[Co(C2H8N2)(H2O)4]³⁺ dissolved in water, octahedral, singlet, ligand bound by 2 amine N; ligand, in any protonation state: ethylenediamine by B3LYP-D4/C-PCM with no outer waters => bond length d(Co–N) to the amine donor 1.927 Å, shortest Co–OH2 bond length 1.930 Å, maximum Co–O(water) bond length 1.966 Å